| compound | system | method | remark | base-10 logarithm of the forward reaction rate constant in s⁻¹ at 200 °C | base-10 logarithm of the forward reaction rate constant in s⁻¹ at 300 °C | base-10 logarithm of the forward reaction rate constant in s⁻¹ at 400 °C | base-10 logarithm of the reaction probability per incident gas molecule at 300 °C, if not blocked by the layer |
|---|---|---|---|---|---|---|---|
| the reaction Ru(CH2CHCHCH2)(PhEt)* → Ru(PhEt)* + CH2CHCHCH2* on Ru(0001) precovered with 7.5 NH per nm² | 1.59 nm² cell, PhEt: ethylbenzene | harmonic transition-state theory on optB88-vdW//rev-vdW-DF2 | the same calculation in rev-vdW-DF2 missed its lab check on clean surfaces' barriers; a lower path may have been missed; only an estimate, as no saddle converged; may be too fast, as any rise to the separated fragments isn't counted | 1.8 | 4.3 | 6.1 | -5.9 |